DFT results

[LAK on r2SCAN geometries] amorphous multicomponent oxide with In, Ga and Zn cations in a mole ratio of 2:1:1, O atom (bonded to 1 Ga and 3 Zn; 3.64 Å from the defect) at an O vacancy (charge 0; the missing O was bonded to 1 In, 1 Ga and 1 Zn; nearest metals Zn at 1.5 Å, Ga at 1.7 Å, In at 2.1 Å, Ga at 2.9 Å and Zn at 3.5 Å) (remark: such values missed their lab check; a learned potential made the glass): ¹⁷O quadrupolar coupling constant C_Q = 3.71 MHz
[LAK on r2SCAN geometries] a-InGaZnO4 model prepared by cooling at 3 K/ps, O atom (bonded to 2 Ga and 2 Zn; 3.98 Å from the defect) at interstitial H (charge -1; as a hydroxyl; nearest metals Ga at 2.3 Å, Ga at 2.5 Å, In at 2.7 Å, In at 2.9 Å and Ga at 2.9 Å) (remark: such values missed their lab check; a learned potential made the glass; it may ionize in a larger cell; metals trap two of the electrons, and in HSE06 such forms are almost never as stable as charge +1; includes a lasting rearrangement of the glass): ¹⁷O quadrupolar coupling constant C_Q = 3.22 MHz